Formula, Symmetry, System, Theory, Remark, Surface energy [J/m²]
PdInSn2 intermetallic, "Cmce, no. 64", (201) face, r2SCAN+rVV10, -, 0.86
barium superoxide, "C2/c, no. 15", (001) face, r2SCAN+rVV10, -, 0.43
Ba4TiSn3Si12O36, "P312, no. 149", (10-10) face, r2SCAN meta-GGA, may be polar, 1.28
Y6C2N, C2/m, (40-1) surface, r2SCAN+rVV10, -, 1.17
La2InO2, I4/mmm, (107) surface, r2SCAN meta-GGA, -, 0.76
bismuth magnesium iron oxide BiMg2FeO6, "R3, no. 146", (10-17) face, r2SCAN meta-GGA, may be polar, 1.34
yttrium osmium boride Y2Os3B5, "C2, no. 5", (100) face, r2SCAN meta-GGA, -, 1.84
iron arsenide Fe12As5, "R32, no. 155", (01-15) face, r2SCAN+rVV10, -, 1.44
PrCu4Al intermetallic, "Cmmm, no. 65", (010) face, r2SCAN meta-GGA, -, 1.36
osmium germanide OsGe, "P2_13, no. 198", (221) face, r2SCAN meta-GGA, may be polar, 1.83
barium zinc antimonide Ba2ZnSb2, "Ibam, no. 72", (110) face, r2SCAN meta-GGA, -, 0.45
Zr6Sn2O, P4/mnc, (110) surface, GGA-PBEsol, -, 1.65
Zn2TeS, I-42d, (102) surface, r2SCAN+rVV10, -, 0.52
rhenium aluminum germanide ReAlGe, "P4/nmm, no. 129", (001) face, r2SCAN meta-GGA, -, 1.55
silicon pyrophosphate, "P6_3/m, no. 176", (21-30) face, r2SCAN meta-GGA, -, 1.12
Sc6Co2In, Immm, (110) surface, r2SCAN meta-GGA, -, 1.31
fergusonite lanthanum niobate, -, (24-1) face, r2SCAN meta-GGA, -, 1.01
Ir2Au intermetallic, "P-3m1, no. 164", (01-11) face, r2SCAN meta-GGA, -, 1.73
gallium aluminum nitride Ga2AlN3, "Cmc2_1, no. 36", (110) face, r2SCAN meta-GGA, -, 2.11
Ba2Ag2Sn intermetallic, "C2/c, no. 15", (201) face, r2SCAN+rVV10, -, 0.74
In2SnTe, I-42d, (111) surface, r2SCAN+rVV10, -, 0.56
potassium tetraperoxotantalate, "I-42m, no. 121", (310) face, r2SCAN meta-GGA, may be polar, 0.53
hafnium molybdenum silicide HfMoSi, "Pnma, no. 62", (112) face, r2SCAN+rVV10, -, 2.73
NiTeO4, P2/c, (010) surface, r2SCAN meta-GGA, -, 1.05
Pd8Ge2Si, "C2/m, no. 12", (11-1) face, r2SCAN meta-GGA, -, 1.47
lanthanum iridium germanide LaIrGe2, "Cmcm, no. 63", (100) face, r2SCAN meta-GGA, -, 1.37
scheelite-type scandium vanadate, -, (114) face, r2SCAN meta-GGA, -, 0.93
MgFeCo intermetallic, "Imma, no. 74", (101) face, r2SCAN meta-GGA, -, 1.73
hafnium carbide Hf6C, "P-31m, no. 162", (11-21) face, r2SCAN meta-GGA, -, 2.13
Pu3Al intermetallic, "Pm-3m, no. 221", (111) face, r2SCAN meta-GGA, -, 1.14
In3AsSe3, "R3m, no. 160", (01-11) face, r2SCAN+rVV10, -, 0.37
potassium lithium selenide KLiSe, "P4/nmm, no. 129", (001) face, r2SCAN meta-GGA, -, 0.18